When the (110) surface plane of Y-Zn-Al compound Y3Zn2Al3 in No. 63 (8.1 Å thick film) is calculated with PBEsol, the calculated band gap is 0.00 eV.
We ran HSE03 on a (010) thin film of AsAuTe (thickness ≈ 8 Å, indices referred to the ordered cell, Bi substituted for the outermost As) and found that its calculated band gap is 0.00 eV.
When a Cl-on-S substitution (ClS) (site 2 of 4) in tin bismuth sulfide SnBi4S7 in No. 164 (site fraction 1/21) is calculated with TASK, the calculated max. energy gap near EF is 1.400 eV and the calculated energy separation between the highest filled and lowest empty states is 0.000 eV.
We ran r2SCAN-L on the Nb-Pt-Pd compound NbPtPd4 in No. 65 and found that its electronic DOS in a window of about ±0.2 eV centered on the Fermi energy is 0.695 states/eV per atom.
We ran r2SCAN+SOC on an I-on-Te substitution (ITe) (next to 3 Ge and 3 Sc) in a sheet of GeScTe3 (site fraction 1/12) (remark: doubtful: it includes the strain energy of another functional's geometry) and found that its substitutional energy is -0.80 eV.
We ran PET-OMat-S (machine-learned potential) on the (11-20) surface plane of molybdenum nitride MoN2 in No. 187 (14.4 Å thick film) and found that its surface energy γ is 2.51 J m-2.
We ran PBEsol on a neutral La interstitial in La10Sn4O3 in I4/mmm (34-atom cell) and found that its electronic DOS in a window of about ±0.4 eV centered on the Fermi energy is 0.839 states/eV per atom.
We ran r2SCAN on the (100) surface of Sc5GeTe4 in I4/m (9.1 Å film) and found that its average distance from each atom to its closest neighbor is 2.746 Å, its slab thickness between the outermost nuclei is 8.699 Å and its min. internuclear distance is 2.601 Å.
When the (11-20) ordered In0.5Ga0.5P0.75As0.25 surface in No. 156 (10.1 Å thick film) is calculated with mBEEF, the E_vac − E_VBM is 5.51 eV.
When AsSSe2Tl3 in No. 8 is calculated with PBEsol, the calculated band gap is 0.33 eV.
We ran r2SCAN on an Ir-on-Ge substitution (IrGe) in A15 GeNb3 (6.25% Ir-doped) and found that its lattice constant a is 5.145 Å, its average distance from the dopant site to its 12 nearest neighbors is 2.873 Å and its relative change in volume per atom is -0.157 %.
We ran SCAN+rVV10 on the tin tantalum selenide Sn2TaSe6 in No. 148 and found that its formation energy per atom is -0.47 eV per atom.